Relaxed structures from a DFT study of Al on Zn's site at the threading screw (c-type) dislocation in ZnO (P63mc)

They can include metastable forms and reference structures, such as a clean host or a free molecule. Learned potentials proposed many of the starting structures, and made any amorphous part.

Carriers that the clean core traps (336 O and 336 Zn atoms, charge -2), relaxed in r2SCAN:
672
Lattice="17.7143 -19.567 2.6031 20.9673 19.567 -2.603 0 0 10.4225" pbc="T T T"
O 27.647 12.123 -1.485
O 18.047 12.106 -1.395
O 16.454 14.872 -1.39
O 21.232 12.128 -1.261
O 24.444 12.13 -1.292
O 19.616 14.961 -1.158
Zn 14.754 10.241 -1.062
O 22.835 14.953 -1.098
Zn 16.396 7.48 -0.852
Zn 27.699 10.242 -0.908
Zn 16.376 12.988 -0.855
Zn 26.091 7.434 -0.773
Zn 18.004 10.238 -0.788
O 21.215 17.766 -0.835
Zn 19.614 7.439 -0.664
Zn 21.229 10.247 -0.672
Zn 24.466 10.246 -0.711
Zn 26.088 13.044 -0.7
Zn 17.994 4.652 -0.576
Zn 22.856 7.443 -0.637
Zn 22.844 13.047 -0.591
Zn 19.604 13.057 -0.645
Zn 17.961 15.851 -0.552
Zn 24.497 4.639 -0.531
Zn 21.239 4.654 -0.474
Zn 21.215 15.84 -0.402
Zn 19.631 1.88 -0.23
Zn 22.879 1.874 -0.22
O 5.119 4.65 -0.105
O 32.282 1.886 0.006
Zn 24.446 -0.892 0.131
Zn 1.86 0.902 0.098
Zn 5.105 0.891 0.099
Zn 37.282 0.896 0.137
O 8.299 4.771 0.091
Zn 14.601 -0.885 0.188
Zn 8.307 0.847 0.194
Zn 33.937 0.888 0.244
O 9.765 2.124 0.174
O 34.024 4.656 0.227
Zn 27.646 -0.846 0.251
O 9.99 7.455 0.424
Zn 16.348 -3.66 0.524
Zn 6.721 3.664 0.505
O 11.454 -4.642 0.621
Zn 26.057 -3.663 0.556
O 11.646 4.644 0.607
O 11.596 10.256 0.57
O 30.98 -4.648 0.69
O 30.801 4.65 0.705
Zn 30.87 -1.537 0.818
Zn 11.539 1.534 0.753
O 13.214 7.464 0.79
Zn 27.606 -6.575 0.95
Zn 13.13 -3.584 0.862
Zn 32.476 3.586 0.935
Zn 9.826 3.918 0.929
Zn 8.278 6.575 0.862
O 29.239 7.451 0.921
O 14.81 10.274 0.919
Zn 29.158 -3.921 1.001
O 8.275 -4.613 1.093
O 32.78 -1.992 1.147
O 13.446 1.992 1.082
O 14.836 4.695 1.141
O 16.428 7.47 1.127
O 27.629 10.246 1.07
O 16.4 13.109 1.119
Zn 11.564 -6.494 1.247
O 9.953 -1.714 1.203
O 27.624 4.618 1.169
Zn 11.539 6.522 1.222
O 26.029 7.44 1.204
O 18.02 10.282 1.189
Zn 30.868 -6.519 1.326
O 29.295 1.719 1.272
O 19.615 7.44 1.314
O 22.827 7.444 1.343
O 21.22 10.271 1.307
O 24.428 10.272 1.267
O 19.613 13.105 1.334
O 26.034 13.091 1.282
Zn 9.95 -9.32 1.387
O 5.094 -4.614 1.408
O 17.997 4.61 1.404
Zn 30.917 6.494 1.354
Zn 13.139 9.337 1.389
O 22.822 13.088 1.387
O 17.989 15.926 1.427
Zn 9.97 -3.69 1.511
O 21.218 4.618 1.506
O 24.441 4.617 1.452
Zn 29.302 9.314 1.543
Zn 8.347 -6.51 1.618
O 6.705 -1.809 1.583
O 26.05 1.812 1.633
Zn 29.317 3.693 1.587
Zn 14.735 12.139 1.551
O 21.208 15.896 1.576
Zn 32.482 -3.821 1.732
O 3.488 -1.807 1.743
O 35.692 -1.765 1.714
O 16.358 1.769 1.666
Zn 13.148 3.824 1.657
Zn 27.695 6.509 1.713
Zn 14.755 6.585 1.658
Zn 16.367 9.349 1.707
O 19.596 1.805 1.752
O 22.835 1.809 1.762
Zn 26.062 9.31 1.808
Zn 17.969 12.145 1.836
Zn 27.662 12.083 1.754
Zn 16.308 14.965 1.802
Zn 17.974 6.518 1.907
Zn 19.595 9.324 1.895
Zn 22.833 9.324 1.933
Zn 24.447 12.123 1.939
Zn 6.754 -3.74 2.007
Zn 16.338 3.721 1.998
Zn 21.216 6.524 2.014
Zn 24.457 6.521 1.959
Zn 21.203 12.128 1.968
O 17.931 -0.994 2.088
O 21.205 -0.981 2.081
O 24.467 -0.985 2.119
O 1.86 0.984 2.081
O 5.125 0.986 2.087
O 37.269 0.999 2.121
Zn 26.096 3.741 2.065
Zn 19.561 14.935 2.076
Zn 22.82 14.914 2.131
Zn 3.5 -3.733 2.175
O 14.568 -1.05 2.222
O 8.351 1.015 2.195
Zn 19.588 3.733 2.182
Zn 22.84 3.733 2.198
O 27.688 -1.011 2.25
Zn 33.972 -0.955 2.347
Zn 8.264 -0.926 2.276
Zn 11.07 -0.645 2.255
Zn 30.412 0.646 2.32
Zn 27.606 0.93 2.334
Zn 14.636 0.958 2.287
O 33.908 1.053 2.277
O 19.577 -14.916 2.441
O 19.579 -3.754 2.37
O 22.833 -3.753 2.393
Zn 5.117 -0.956 2.443
Zn 21.179 17.697 2.387
O 16.309 -14.918 2.531
O 16.326 -3.755 2.503
O 26.083 -3.755 2.547
Zn 1.874 -0.947 2.491
Zn 37.305 -0.941 2.491
Zn 17.965 0.946 2.458
Zn 21.214 0.949 2.492
Zn 24.458 0.956 2.477
O 6.747 3.756 2.496
O 17.957 -12.134 2.634
O 21.205 -12.122 2.606
O 19.585 -9.328 2.644
O 17.966 -6.53 2.614
O 21.204 -6.53 2.561
O 24.421 -12.084 2.728
O 22.817 -9.31 2.678
O 24.454 -6.536 2.662
O 11.546 1.121 2.7
O 14.715 -12.115 2.821
O 16.351 -9.339 2.76
O 14.726 -6.572 2.819
Zn 19.571 -1.83 2.803
Zn 22.827 -1.828 2.825
O 30.877 -1.123 2.762
Zn 3.491 1.827 2.807
O 8.346 6.566 2.839
O 26.07 -9.338 2.868
O 27.676 -6.564 2.927
O 13.08 -3.798 2.85
Zn 16.297 -1.807 2.854
Zn 6.714 1.824 2.916
Zn 35.64 1.808 2.902
O 9.949 3.848 2.882
O 32.428 3.802 2.923
Zn 17.96 -15.884 3.013
Zn 21.199 -15.89 2.996
O 13.101 -9.318 3.022
O 29.28 -3.849 2.953
Zn 26.049 -1.822 2.963
O 9.989 9.316 3.024
O 11.468 -12.112 3.129
Zn 17.976 -4.622 3.125
Zn 21.201 -4.625 3.068
Zn 5.096 4.63 3.116
Zn 14.725 -15.905 3.18
Zn 19.589 -13.088 3.187
Zn 22.806 -13.087 3.236
Zn 19.595 -7.446 3.233
O 11.49 -6.507 3.228
Zn 24.428 -4.627 3.155
Zn 9.819 1.915 3.221
O 11.601 6.494 3.205
Zn 16.361 -13.092 3.29
Zn 17.99 -10.279 3.305
Zn 21.2 -10.265 3.27
Zn 22.807 -7.43 3.263
O 30.926 -6.495 3.309
Zn 14.777 -4.672 3.321
Zn 29.15 -1.915 3.283
O 30.846 6.512 3.335
Zn 24.398 -10.236 3.393
O 9.881 -9.31 3.365
Zn 16.393 -7.461 3.354
Zn 13.196 -1.934 3.41
Zn 8.252 4.678 3.396
Zn 34.127 4.669 3.393
O 13.207 9.291 3.368
Zn 13.141 -13.076 3.537
Zn 14.767 -10.26 3.49
Zn 26.008 -7.46 3.451
Zn 27.581 -4.673 3.466
O 9.764 -3.838 3.481
Zn 32.541 1.935 3.475
O 29.245 9.317 3.523
O 14.817 12.109 3.527
Zn 27.642 -10.242 3.648
Zn 13.166 -7.45 3.65
O 8.247 -6.547 3.598
O 13.145 3.586 3.626
O 29.12 3.84 3.558
O 14.791 6.459 3.632
Zn 9.925 7.445 3.642
O 32.472 -3.583 3.701
O 27.606 6.552 3.694
O 16.412 9.287 3.684
O 27.629 12.111 3.733
Zn 11.551 -10.264 3.799
Zn 29.247 -7.431 3.757
Zn 11.544 -4.62 3.819
O 26.021 9.325 3.786
Zn 11.54 10.258 3.805
O 18.022 12.116 3.812
O 16.432 14.947 3.775
Zn 30.805 -4.631 3.941
Zn 11.477 4.637 3.86
Zn 30.897 4.62 3.905
O 18.004 6.465 3.885
O 24.424 6.48 3.94
O 19.621 9.293 3.872
O 22.827 9.306 3.912
O 21.225 12.127 3.949
O 24.436 12.145 3.918
Zn 9.949 -7.454 4.015
O 6.673 -3.648 3.997
O 11.345 -1.38 3.97
O 30.696 1.37 4.039
O 16.377 3.646 3.976
O 21.218 6.482 3.992
Zn 13.124 7.439 4.038
O 26.027 3.65 4.054
Zn 29.305 7.447 4.136
O 19.612 14.95 4.059
O 22.836 14.957 4.112
O 3.458 -3.673 4.155
O 19.596 3.676 4.16
O 22.814 3.675 4.177
Zn 14.75 10.245 4.15
Zn 9.554 -2.14 4.349
O 8.173 -0.792 4.257
O 33.947 -0.832 4.346
O 14.621 0.84 4.287
O 27.524 0.791 4.317
Zn 12.78 1.725 4.344
Zn 14.692 4.609 4.332
Zn 27.686 10.231 4.312
Zn 16.36 13.055 4.32
Zn 8.27 -4.761 4.375
Zn 32.105 -1.719 4.411
O 5.051 -0.877 4.423
O 17.943 0.889 4.435
Zn 28.905 2.137 4.414
Zn 16.351 7.433 4.355
Zn 26.044 7.479 4.446
Zn 17.978 10.242 4.412
O 21.219 17.761 4.369
O 1.839 -0.89 4.47
O 37.272 -0.883 4.468
O 21.191 0.892 4.471
O 24.403 0.876 4.457
Zn 27.621 4.758 4.452
Zn 19.586 7.44 4.542
Zn 21.212 10.247 4.538
Zn 24.445 10.265 4.502
Zn 26.08 13.056 4.513
Zn 5.096 -4.652 4.634
Zn 17.943 4.639 4.637
Zn 22.829 7.45 4.576
Zn 19.592 13.044 4.564
Zn 22.833 13.052 4.62
Zn 21.202 4.657 4.736
Zn 24.444 4.653 4.679
Zn 17.958 15.828 4.671
O 16.357 -1.875 4.843
O 19.603 -1.875 4.784
O 22.865 -1.878 4.807
Zn 35.58 -1.847 4.845
O 3.517 1.875 4.789
Zn 16.248 1.855 4.797
Zn 21.213 15.837 4.804
Zn 6.67 -1.871 4.903
O 26.159 -1.868 4.948
O 6.813 1.863 4.901
O 35.691 1.884 4.891
O 17.955 -15.807 4.994
O 21.209 -15.815 4.977
O 21.227 -4.649 5.049
Zn 3.459 -1.878 4.98
Zn 19.559 1.876 4.973
Zn 22.806 1.879 4.999
Zn 26.017 1.869 4.954
O 17.971 -4.648 5.104
O 24.494 -4.649 5.139
O 5.15 4.642 5.099
O 14.702 -15.81 5.159
O 19.595 -13.036 5.165
O 22.833 -13.03 5.217
O 21.218 -10.236 5.25
O 19.6 -7.443 5.212
O 22.847 -7.432 5.243
O 29.486 -1.889 5.216
O 10.143 1.88 5.153
O 16.345 -13.035 5.269
O 17.986 -10.257 5.283
O 16.383 -7.482 5.332
O 14.793 -4.768 5.301
Zn 17.985 -0.888 5.31
Zn 21.229 -0.899 5.309
Zn 24.488 -0.895 5.349
Zn 1.885 0.901 5.309
Zn 5.146 0.893 5.315
Zn 37.324 0.895 5.342
Zn 17.949 -17.733 5.423
O 24.452 -10.226 5.37
O 26.09 -7.453 5.428
O 27.747 -4.659 5.437
O 13.326 -2.12 5.385
Zn 14.784 -0.843 5.404
Zn 8.489 0.885 5.398
O 32.67 2.138 5.45
O 8.407 4.65 5.366
O 34.135 4.783 5.374
O 13.11 -12.994 5.512
O 14.733 -10.228 5.469
Zn 27.832 -0.889 5.457
Zn 34.123 0.852 5.463
O 13.102 -7.451 5.633
Zn 19.606 -3.675 5.604
Zn 22.844 -3.681 5.621
O 10.004 7.443 5.622
Zn 19.588 -14.941 5.673
O 29.338 -7.46 5.737
Zn 16.369 -3.661 5.715
Zn 6.742 3.66 5.736
Zn 16.357 -14.946 5.769
Zn 21.202 -12.119 5.838
O 11.494 -10.25 5.78
Zn 17.998 -6.478 5.84
Zn 21.214 -6.478 5.795
O 11.446 -4.639 5.817
Zn 26.079 -3.663 5.789
O 11.635 4.641 5.833
O 11.598 10.245 5.784
Zn 17.99 -12.138 5.868
Zn 19.601 -9.3 5.876
Zn 22.811 -9.285 5.916
Zn 24.444 -6.475 5.898
O 30.97 -4.652 5.915
O 30.791 4.656 5.904
Zn 14.78 -12.112 6.041
Zn 24.397 -12.098 5.974
Zn 16.403 -9.331 5.994
O 9.877 -7.455 5.998
Zn 11.553 -1.532 5.964
Zn 30.901 1.54 6.031
O 13.203 7.44 6.014
Zn 26.038 -9.307 6.1
Zn 14.813 -6.573 6.071
Zn 27.665 -6.494 6.145
Zn 13.265 -3.915 6.139
Zn 29.295 -3.588 6.145
Zn 9.959 3.584 6.074
Zn 8.332 6.491 6.057
O 29.23 7.48 6.119
O 14.81 10.247 6.128
Zn 32.611 3.927 6.215
Zn 13.164 -9.322 6.251
O 9.645 -1.988 6.293
O 14.815 4.612 6.305
O 16.412 7.436 6.331
O 27.644 10.29 6.291
O 16.451 13.013 6.299
Zn 11.559 -12.128 6.371
Zn 11.553 -6.517 6.43
O 8.255 -4.688 6.35
O 13.138 1.715 6.414
O 28.992 1.997 6.358
O 27.604 4.702 6.427
O 26.018 7.478 6.424
O 18.031 10.235 6.39
O 32.471 -1.718 6.48
Zn 11.524 6.493 6.459
Zn 30.903 6.527 6.54
O 19.621 7.426 6.522
O 21.229 10.264 6.518
O 24.431 10.286 6.48
O 19.631 13.087 6.545
O 26.052 13.109 6.492
Zn 9.953 -9.327 6.594
Zn 30.855 -6.496 6.564
O 5.092 -4.602 6.614
O 17.997 4.613 6.62
O 22.831 7.442 6.555
Zn 13.14 9.315 6.598
O 22.837 13.091 6.599
Zn 13.12 3.69 6.722
O 21.226 4.614 6.717
O 24.444 4.613 6.659
Zn 14.753 12.116 6.742
O 18.03 15.917 6.66
Zn 32.454 -3.693 6.795
O 35.717 -1.811 6.842
O 16.386 1.81 6.795
Zn 14.743 6.508 6.831
Zn 29.309 9.34 6.756
O 21.242 15.895 6.783
Zn 8.336 -6.579 6.867
Zn 9.943 -3.82 6.867
O 6.732 -1.764 6.876
O 26.08 1.77 6.927
Zn 29.29 3.825 6.945
Zn 16.365 9.317 6.908
O 3.493 -1.801 6.962
O 19.603 1.809 6.956
O 22.844 1.804 6.981
Zn 27.685 6.587 6.962
Zn 26.073 9.35 7.027
Zn 18.012 12.082 7.049
Zn 17.974 6.521 7.116
Zn 19.611 9.305 7.107
Zn 22.844 9.323 7.145
Zn 16.438 14.808 7.057
Zn 6.753 -3.717 7.207
Zn 16.337 3.74 7.219
Zn 21.223 6.518 7.225
Zn 24.462 6.519 7.171
Zn 21.227 12.12 7.182
Zn 24.469 12.138 7.151
O 17.967 -0.984 7.298
O 21.231 -0.981 7.293
O 24.502 -0.997 7.332
O 1.883 0.984 7.292
O 5.157 0.998 7.299
O 37.303 0.988 7.331
Zn 26.099 3.721 7.265
Zn 19.613 14.914 7.285
Zn 22.854 14.917 7.343
O 17.97 -17.686 7.405
Zn 3.5 -3.728 7.392
O 14.741 -1.013 7.405
O 8.522 1.053 7.433
Zn 19.593 3.734 7.388
Zn 22.847 3.73 7.414
O 27.864 -1.05 7.489
Zn 8.455 -0.955 7.499
Zn 34.158 -0.93 7.542
Zn 31.355 -0.646 7.531
Zn 12.022 0.646 7.467
Zn 14.828 0.927 7.487
O 34.08 1.011 7.462
O 22.851 -3.759 7.601
O 19.6 -3.75 7.584
Zn 27.801 0.959 7.558
Zn 21.25 17.692 7.606
O 16.341 -14.91 7.75
O 19.599 -14.917 7.653
O 16.346 -3.753 7.705
Zn 37.309 -0.954 7.687
Zn 1.873 -0.947 7.702
Zn 5.124 -0.943 7.668
Zn 21.218 0.95 7.703
Zn 24.468 0.944 7.703
Zn 17.974 0.958 7.655
O 6.762 3.756 7.715
O 17.977 -12.129 7.847
O 21.224 -12.128 7.818
O 17.98 -6.531 7.821
O 21.217 -6.535 7.773
O 26.102 -3.757 7.767
O 24.463 -12.128 7.95
O 19.598 -9.33 7.855
O 22.836 -9.325 7.893
O 24.462 -6.535 7.876
O 11.545 -1.119 7.911
O 14.756 -12.068 8.019
O 16.37 -9.323 7.971
O 14.748 -6.56 8.048
Zn 19.601 -1.825 8.019
Zn 22.856 -1.833 8.031
O 30.892 1.122 7.975
Zn 3.516 1.831 8.014
O 8.36 6.57 8.032
O 26.077 -9.346 8.076
O 27.695 -6.576 8.12
O 13.143 -3.845 8.092
O 29.343 -3.803 8.133
Zn 16.378 -1.821 8.127
Zn 26.131 -1.807 8.113
Zn 6.793 1.807 8.066
O 10.009 3.799 8.062
Zn 17.982 -15.885 8.227
Zn 21.221 -15.889 8.206
O 13.108 -9.305 8.231
Zn 35.718 1.823 8.174
O 32.49 3.851 8.167
O 9.982 9.312 8.236
Zn 17.997 -4.625 8.326
Zn 21.22 -4.629 8.28
Zn 5.111 4.62 8.337
Zn 14.745 -15.9 8.372
Zn 19.604 -13.088 8.399
O 11.482 -12.095 8.355
Zn 19.606 -7.447 8.444
O 11.491 -6.487 8.414
Zn 24.448 -4.624 8.377
Zn 13.273 -1.913 8.433
O 11.598 6.505 8.44
Zn 16.376 -13.083 8.496
Zn 22.823 -13.096 8.451
Zn 18.002 -10.277 8.52
Zn 21.212 -10.27 8.482
Zn 22.821 -7.44 8.473
O 30.926 -6.512 8.544
Zn 32.618 1.917 8.496
Zn 8.312 4.67 8.534
O 30.845 6.5 8.522
Zn 24.42 -10.267 8.597
O 9.885 -9.28 8.576
Zn 16.415 -7.455 8.581
Zn 26.025 -7.462 8.648
Zn 14.84 -4.673 8.606
Zn 27.645 -4.672 8.603
Zn 9.894 1.935 8.622
O 13.207 9.304 8.578
Zn 14.784 -10.226 8.707
Zn 29.228 -1.937 8.686
O 13.326 3.839 8.693
Zn 34.189 4.677 8.679
O 29.25 9.301 8.735
O 14.828 12.101 8.725
Zn 13.196 -12.987 8.767
O 8.3 -6.452 8.842
O 32.654 -3.841 8.765
O 9.947 -3.581 8.837
O 14.842 6.547 8.812
Zn 27.643 -10.261 8.856
Zn 13.167 -7.435 8.851
O 29.298 3.587 8.913
O 27.659 6.464 8.936
Zn 9.921 7.443 8.863
O 16.431 9.318 8.888
Zn 11.553 -10.238 9.013
Zn 29.248 -7.444 8.976
Zn 11.545 4.618 9.032
O 26.044 9.297 9.004
Zn 11.535 10.248 9.013
Zn 11.615 -4.631 9.07
Zn 30.876 -4.62 9.114
O 18.025 6.476 9.098
O 24.447 6.469 9.149
O 19.638 9.289 9.086
O 22.84 9.3 9.123
Zn 9.968 -7.429 9.248
O 6.714 -3.641 9.186
O 31.077 -1.378 9.247
O 11.745 1.383 9.181
O 16.417 3.649 9.209
O 26.069 3.646 9.243
Zn 30.965 4.636 9.155
O 21.239 6.479 9.204
Zn 13.14 7.449 9.23
O 3.493 -3.671 9.37
O 19.633 3.675 9.368
O 22.851 3.674 9.392
Zn 29.323 7.437 9.368
Zn 8.399 -4.603 9.543
O 8.47 -0.835 9.498
O 34.246 -0.793 9.525
O 14.917 0.793 9.47
Zn 6.739 -7.423 9.564
Zn 32.868 -2.14 9.627
Zn 10.312 -1.721 9.556
O 5.147 -0.886 9.645
O 27.821 0.837 9.557
O 18.039 0.879 9.635
Zn 29.662 1.724 9.625
Zn 13.536 2.141 9.561
Zn 27.75 4.608 9.619
Zn 14.82 4.76 9.588
O 1.898 -0.889 9.681
O 37.367 -0.874 9.666
O 21.252 0.892 9.682
O 24.499 0.886 9.68
Zn 5.148 -4.633 9.847
O 19.573 -1.873 10
O 22.834 -1.879 10.013
Zn 6.843 -1.85 10.008
O 3.487 1.877 9.996
O 16.277 -1.862 10.112
O 26.079 -1.881 10.101
O 6.734 1.879 10.055
Zn 16.42 1.872 10.115
Zn 26.191 1.852 10.059
O 17.968 -15.811 10.208
O 21.22 -15.811 10.186
Zn 3.531 -1.871 10.183
Zn 35.754 -1.868 10.163
O 35.61 1.867 10.159
O 17.94 -4.642 10.309
O 21.205 -4.649 10.26
O 14.718 -15.81 10.363
O 19.591 -13.031 10.378
O 22.829 -13.04 10.429
O 19.58 -7.438 10.424
O 24.462 -4.655 10.357
O 12.947 -1.88 10.365
O 16.346 -13.026 10.477
O 17.968 -10.24 10.498
O 21.207 -10.238 10.461
O 22.827 -7.437 10.452
Zn 17.944 -0.891 10.527
Zn 21.204 -0.899 10.521
Zn 17.975 -17.737 10.639
O 24.435 -10.243 10.573
O 26.046 -7.496 10.626
O 16.341 -7.438 10.557
O 27.635 -4.779 10.584
O 14.683 -4.649 10.576
O 13.126 -12.999 10.743
O 14.728 -10.219 10.685
O 29.099 -2.132 10.66
O 13.085 -7.443 10.831
Zn 19.584 -3.677 10.813
Zn 22.822 -3.68 10.834
Zn 19.599 -14.938 10.883
Zn 16.373 -14.936 10.97
Zn 21.204 -12.121 11.049
O 11.492 -10.247 10.991
O 29.321 -7.462 10.96
Zn 21.2 -6.478 11.005
Zn 17.989 -12.124 11.078
Zn 19.594 -9.297 11.087
Zn 22.804 -9.291 11.122
Zn 17.982 -6.47 11.059
Zn 24.426 -6.482 11.102
Zn 24.404 -12.117 11.172
Zn 16.387 -9.297 11.207
O 9.886 -7.444 11.224
Zn 14.793 -12.098 11.267
Zn 26.017 -9.339 11.311
Zn 14.756 -6.491 11.267
Zn 13.159 -9.306 11.464
Zn 11.555 -12.127 11.572
O 17.938 -17.688 12.621
